Calculated properties

Crystal	Space group	Case	Functional	Remark	Result
initially clean W(110) with 10.6 H atoms added per nm²	-	recoil ejection of WH from the surface, 11.46 eV outward recoil normal to the surface applied to all of WH including shared ligands, one trajectory, 10 W-W, 2 W-H, 2 H-W bonds to the surface, W 1.06 Å below the highest atom, A = 0.85 nm², T = 0 K, fragment tracked as kicked atoms plus retained ligands, lost pieces excluded	r2SCAN molecular dynamics	-	out-of-plane kinetic energy of the departing fragment at 170.28 fs 1.10 eV; out-of-plane kinetic energy of the departing fragment at 222.61 fs 0.68 eV; out-of-plane kinetic energy of the departing fragment at 281.18 fs 0.56 eV
O_i defect in amorphous In-Ga-Zn oxide, cation ratio In:Ga:Zn = 1:1:2	-	avg. over sites	hybrid DFT (HSE06)	a learned potential made the glass; not checked against measurements; it may sooner change its charge at some sites; a lower hop is often missed	lowest single-hop barrier (charge -2, the spare oxide ion moves on) 0.90 eV
wurtzite GaN	P63mc	interstitial Zn, neutral	r2SCAN + T-matrix	not checked against measurements	f_res,min from the phonon scattering phase shifts, sharp or broad resonance 2.9 THz
initially clean Cu(111) with 1.5 I atoms added per nm²	-	recoil ejection of CuI from the surface, CuI with its shared ligands kicked outward normal to the surface, its Cu bonded to 9 surface Cu atoms and its I atoms making 2 bonds to surface Cu, Cu 2.22 Å under the uppermost atom, 0.66 nm², 0 K, one run at 5.343 eV recoil	r2SCAN molecular dynamics	-	kinetic energy of the CuI centre-of-mass motion normal to the surface after 23.72 fs 4.75 eV; kinetic energy of the CuI centre-of-mass motion normal to the surface after 48.87 fs 3.90 eV; kinetic energy of the CuI centre-of-mass motion normal to the surface after 75.71 fs 3.03 eV; kinetic energy of the CuI centre-of-mass motion normal to the surface after 105.79 fs 2.21 eV; kinetic energy of the CuI centre-of-mass motion normal to the surface after 141.14 fs 1.51 eV; kinetic energy of the CuI centre-of-mass motion normal to the surface after 188.97 fs 0.88 eV
single O vacancy in the near-interface region of an amorphous SiO₂/(2̄01)-oriented β-Ga₂O₃ structure	-	3.7 Å into the β-Ga₂O₃ layer from interface 1, site with 3 gallium neighbours	TASK	one site in one model; a nearby site is lower; a lower state of another sort isn't counted; not converged with the cell's size; the same calculation in HSE06 missed its lab check	(+2/0) charge transition level above the VBM of β-Ga₂O₃ 1.96 eV
In-Ga-O in the amorphous phase (In:Ga at. ratio 1:2)	-	O atom (bonded to 1 In and 2 Ga; 3.04 Å from the defect) at an O vacancy (charge +2; the missing O was bonded to 1 In and 2 Ga; nearest metals Ga at 2.1 Å, Ga at 2.4 Å, Ga at 2.8 Å, In at 3.2 Å and Ga at 3.4 Å)	LAK on r2SCAN geometries	such values missed their lab check; a learned potential made the glass; includes a lasting rearrangement of the glass	C_Q (e²qQ/h) of ¹⁷O 5.73 MHz
the transition state of the gas-phase oxidative addition Ir(hfac)(CO)2 + HCl → IrH(hfac)Cl(CO)2	-	singlet path; hfac: hexafluoroacetylacetonate	ωB97X-D3(BJ)	-	d(Cl–H) of the breaking bond 1.63 Å; Mayer bond index of the breaking Cl···H bond 0.43; Ir···Cl separation in the nascent bond 2.56 Å; Mayer bond order of the developing iridium–chlorine bond 0.49; Ir···H separation in the nascent bond 1.66 Å; Mayer bond order of the developing iridium–hydrogen bond 0.54
gaseous Ni(N2)	-	name: (dinitrogen)nickel	binary-encounter-Bethe (BEB) theory on G0W0 levels//ωB97X-D3(BJ)	not checked against measurements	electron-impact total ionization cross section (TICS) at 50 eV 7.89 Å²; electron-impact total ionization cross section (TICS) at 70 eV 8.65 Å²; electron-impact total ionization cross section (TICS) at 100 eV 8.96 Å²; electron-impact total ionization cross section (TICS) at 200 eV 8.17 Å²; electron-impact total ionization cross section (TICS) at 500 eV 5.60 Å²; electron-impact total ionization cross section (TICS) at 1000 eV 3.65 Å²
product adduct in the gas-phase ligand-exchange reaction of Pt(CH₃)F₅ with Al(CH₃)₃ to give Pt(CH₃)₂F₄ and Al(CH₃)₂F	-	in the S = 1 spin state	ωB97X-D3(BJ)	-	F···Al separation in the shorter of the additional bonds joining the reactants 1.76 Å; F-Al Mayer bond index for the shorter of the additional bonds between the reactant fragments 0.75; length of the longer additional bond between the reactants (F-Al) 1.89 Å; bond order (Mayer) of the longer extra fluorine–aluminum bond joining the two reactants 0.51; Hirshfeld charge of the first reactant fragment -0.41 e; summed atomic spin populations Σρ_spin of the reactant 1 fragment 0.91
a-InGaZnO (In:Ga:Zn = 10:1:1)	-	In atom (bonded to 5 O at 2.06 to 2.17 Å), defect-free, melt-quenched sample 5	r2SCAN with semicore states	such values missed their lab check, which had only other elements; a learned potential made the glass; the sign means little, as η is near 1	¹¹⁵In quadrupole coupling C_Q (eQV_zz/h) 250 MHz
a free-standing (011) film of 8 cation layers cut from polar orthorhombic (Pca21) ZrO2	-	polar axis c, with 3 HCl taken up on each face per 38 Å² cell	LDA on r2SCAN+rVV10 geometries	not checked against measurements; it may have no barrier to the lower form; sensitive to the arrangement of H; only metastable	vacuum-level shift on going from the negatively to the positively polarised face -0.30 eV
Ge(100)-(2×1), with one OH and one H on each dimer, and every OH on the same side of the row	-	band of the O-H stretch of OH bonded to Ge (one mode per cell) at the reacting site after the step O-H* + HfCl4 → O-HfCl3* + HCl, 1.3 nm² cell	rev-vdW-DF2	the product may have lower forms	ω_harm 3639 1/cm
amorphous In-Zn oxide (In:Zn = 1:2)	-	In atom (bonded to 6 O; 3.81 Å from the defect) at interstitial H (charge -1; as H on metal; nearest metals Zn at 1.6 Å, In at 1.8 Å, Zn at 2.4 Å, Zn at 2.9 Å and Zn at 3.1 Å)	LAK on r2SCAN geometries	such values missed their lab check, which had only other elements; a learned potential made the glass; usually not the lowest form at this charge	¹¹⁵In quadrupole coupling C_Q (eQV_zz/h) 227 MHz
vitreous Al₂SiO₅	-	one Ne atom, at one cell's bottleneck, in a ring of 3 Al, 3 Si and 6 O atoms, centred 1.65 Å from the nearest atom of the undisturbed glass, closest contact Ne to O 2.29 Å	r2SCAN+rVV10	not checked against measurements; a learned potential made the glass; bonds of the glass change	gas permeation barrier, taken as the maximum insertion energy along the easiest path through the glass with respect to the free gas 1.00 eV; diffusion activation energy E_D (maximum along the most favourable pathway through the glass, measured from the most stable site) 1.15 eV; ZPE-corrected minus uncorrected permeation barrier 0.04 eV
one H atom on free-standing monolayer 1H-WS₂ with two S vacancies, one in each face and as close as they can be	-	-	r2SCAN+rVV10	r2SCAN+rVV10 missed the one such barrier measured	relative energy ΔE at the permeation TS (vs. free atom) -1.95 eV; E_TS for penetration relative to ½ H₂ 0.38 eV; energy relative to an adatom on the pristine sheet, at the transition state for passing through -1.49 eV
interstitial Cu at the Σ13 (510)[001] symmetric tilt grain boundary in rock-salt TiN	-	0.91 nm² per solute atom	RPBE	not checked against measurements	segregation energy of the most favorable segregation site, with respect to an interstitial site in bulk TiN (negative for binding) -6.74 eV
vapor-phase ligand metathesis of RuCl₄ with SiH(CH₃)₃ giving RuHCl₃ and SiCl(CH₃)₃	-	-	ωB97X-D3(BJ)	a ground state's spin is unsure	activation entropy at 298 K and 1 bar relative to the separated reactants on the singlet surface -164.0 J/(mol K); ZPE(TS) − ΣZPE(isolated reactants) for the singlet path 5.7 kJ mol⁻¹
VN	P-6m2	Ca migration by the vacancy mechanism, on V's site, paired with a vacancy of V	PBEsol on r2SCAN geometries	not checked against measurements; a structure wasn't relaxed in its final electronic state; activation energies built on it missed their lab check	migration barrier within the (001) plane 2.73 eV; upper bound on the migration barrier for three-dimensional diffusion 2.92 eV; highest saddle-point energy for solute jumps, relative to the most stable solute–vacancy pair 0.60 eV
corundum (alumina)	-	substitutional As on the O site (As_O)	DD-RSH-CAM	a further charge may be stable; the carriers may be the host's own; a charge may not be stable; this method missed its lab check	upper limit of the stable charge-state range 6 e
aluminum nitride	P6₃mc, hexagonal	P_N at an (a+c)-type threading mixed dislocation, b = (1/3)⟨11-23⟩, u = [0001], gliding on (11̄00), lowest-energy core of those found, linear defect density 1/(10.0 Å)	DFT (r2SCAN)	not checked against measurements	ε(+2/0) − E_VBM,bulk at the core 1.96 eV; ε(0/-1) − E_VBM,bulk at the core 2.61 eV; ε(-1/-2) − E_VBM,bulk at the core 2.91 eV; Fermi level above the bulk VBM at which the defect in the bulk changes between charge states +1 and 0 0.46 eV
interstitial Y in amorphous Ru₅₀Zr₅₀	-	largest-void insertion with ionic relaxation, mean of the per-site values	DFT (r2SCAN)	a learned potential made the glass	Bader charge of Y at the saddle point of the lowest-barrier hop 1.32 e; Bader atomic volume of Y at the saddle point of the lowest-barrier jump 15.7 Å3; magnetic moment of Y at the saddle point of the lowest-barrier hop 0 μB; distance from Y to its nearest atom at the easiest hop's saddle 2.63 Å
bare β-Ga2O3(010)	-	ordered monolayer of the alcohol C18H38O (R-OH → RO* + H*, R = octadecyl, H* on a surface anion), 2.91 molecules per nm², 2 per cell	BEEF-vdW on rev-vdW-DF2 geometries	not checked against measurements; the uncoated surface has a lower, rebuilt form	SAM formation energy per molecule vs the unfunctionalized surface and gas-phase precursor (negative if exothermic) -2.86 eV
an O vacancy with added H near the interface of amorphous HfO2 on amorphous InGaZnO4	-	0.8 Å into the amorphous InGaZnO4 from interface 1	TASK	one site in one model; shallow levels aren't counted; the passivant doesn't stay bonded at the defect; includes a wider rearrangement of the stack	stable charge state at the a-InGaZnO₄ VBM 3 e; most stable charge state when E_F lies at the CBM of a-InGaZnO₄ 1 e
diamond cubic Si	Fd-3m	Pt on Si's site next to Sb on Si's site, charge 0, spin 1/2, about Cs symmetry, nucleus: Si with 4 Si at 2.35 to 2.37 Å, 3.85 Å from the atom with the most spin, mean of 2 alike	r2SCAN on HSE06 geometries	-	spin density integrated over the atom's Voronoi cell 0.043 electrons
interstitial Ga near the a-HfO₂/a-In₃GaZn₂O₈ interface	-	7.0 Å into the amorphous In3GaZn2O8 from interface 2, bonded to 4 O at charge +3, Fermi level at the VBM of amorphous In3GaZn2O8, against α-Ga	DFT (r2SCAN)	one site in one model; not checked against measurements	formation energy (q = +3) -4.87 eV
a-InGaZnO (In:Ga:Zn = 5:1:6)	-	O atom (bonded to 2 In and 2 Zn at 2.03 to 2.44 Å), defect-free, melt-quenched sample 7	r2SCAN with semicore states	such values missed their lab check; a learned potential made the glass	C_Q (e²qQ/h) of ¹⁷O -2.46 MHz
α-cristobalite SiO2(101) with 4.9 Cl per nm²	-	etch step (*O)3SiCl + HF(g) + HF(g) → (*O)2SiClF + *OH + HF(g) (HF breaking the Si-O back bond, with a second HF as the proton's relay), 1.63 nm² cell	HSE06-D3(BJ)//r2SCAN+rVV10	not checked against measurements; a better way to the gas may need less	desorption energy of the gas-phase product 0.16 eV
H/Si₀.₅Ge₀.₅(100)-(2×1) at a coverage of one H on each dimer atom	-	etch step H(g) → H (on the site's neighbour Ge), with the surface's Ge-Ge parted (the first reaction of H• near the Ge-Ge back bond of (*Ge)(*Si)GeH2; once the site has reacted with 1 H2), near the site: one Ge that starts bonded to Si at 2.39, Ge at 2.43, Ge at 2.44 and Ge at 2.45 Å, 1.22 nm² cell	r2SCAN+rVV10	one random arrangement of the alloy	ZPE correction to the reaction energy (separated reactants → product) 0.18 eV
m-hafnium oxide	-	Ti–S defect pair (Ti_Hf–S_O), charge -2, spin 1, on the O site with 3 Hf at a mean 2.08 Å, about C1 symmetry, nucleus: Hf with 6 O at 2.05 to 2.32 Å and 1 S at 2.36 Å, 4.42 Å from the atom with the most spin	DD-PBE0 on HSE06 geometries	-	spin density integrated over the atom's Voronoi cell 0.015 electrons
CH3 adsorbed on Al/Sc-terminated Al3Sc(111) precovered with 2.5 (MeCp) per nm²	-	slab area 2.03 × 10⁻¹⁴ cm² per cell	rev-vdW-DF2	this method missed its lab check on clean surfaces; the surface itself rearranges; may include a further rebuilding of the surface; the clean surface's cell may differ in width	ΔΔE_ads vs. clean surface (positive = weaker binding) 0.27 eV
diamond(100)-(2×1), with one H on each dimer atom, after replacing 7.9 H per nm² by F	-	reaction H(surface) + 1/2 F2(g) → F(surface) + 1/2 H2(g), periodic surface cell, 1.01 nm² in area	r2SCAN+rVV10	this method missed its lab check on metals	coverage-averaged reaction energy, 0 → this coverage -2.09 eV
Pd-doped Ta(110) (one substitutional dopant, site 4.6 Å below the surface)	-	-	rev-vdW-DF2	this method missed its lab check on pure metals	substitution energy of Pd for Ta relative to bulk Pd and bulk Ta -0.81 eV